Calculated properties

formula  system  theory  remark  minimum removal energy over the sites sampled, any ligands coming from the surface [eV]
Si(100)-(2×1), with one H on each dimer atom, after replacing 1.7 H per nm² by I  removal of one surface atom as SiI(g), 1.18 nm² cell  RPBE//r2SCAN+rVV10  not checked against measurements; an upper bound  5.29
initially bare Al(111), after adsorbing 14.5 Br per nm²  removal of one surface atom as AlBr3(g), 0.83 nm² cell  RPBE//r2SCAN+rVV10  not checked against measurements; a rebuilt layer, which a real surface needn't reach; an upper bound  -1.11